Simulation summary

LC-ωPBE predicts that near-interface trivalent silicon (two Si back bonds, one O back bond), HfO2 on Si(001) (0.6 Å into the Si from interface 2, the lower (001) face of Si against HfO2, total charge 0, reaction: Si• + H2O → Si-OH + H) (remark: one path at one site in one model; the released atom ends up bonded, not free; an end point may not be fully relaxed; the path dips below its start; not checked against measurements) has an energy of the reaction-path starting point relative to the neutral dangling bond and H2O at infinite separation of -0.26 eV. DD-r²SCAN predicts that the Zn_Al-Hf_Al complex in alpha-aluminium oxide (space group R-3c) (most stable geometry for each charge state) (remark: the supercell may bias an open shell's anisotropy; not checked against measurements) has a biaxial strain coefficient of the formation energy ((001) plane, tensile strain positive) in charge state -1, Fermi energy at the valence-band maximum of -585 meV/%, a strain sensitivity of the defect formation energy under [100] uniaxial tensile stress, signed minimum over orientations (q = -1, Fermi level at VBM) of -235 meV/% and a formation energy change per unit tensile strain under [100] uniaxial stress, highest value over orientations, q = -1, EF at the valence band maximum of -182 meV/%.